We ran DFT-r2SCAN on TbNi2Si2 [I4/mmm] and found that its width of the photon-energy range with hyperbolic dispersion is 0.00 eV and its absorptive part ε<sub>2</sub> of the interband dielectric function averaged from 800 to 2500 nm is 27. When Al1 Pt2 [#51] is calculated with DFT-r2SCAN, the width of the photon-energy range with hyperbolic dispersion is 0.00 eV and the absorptive part ε<sub>2</sub> of the interband dielectric function averaged from 800 to 2500 nm is 37.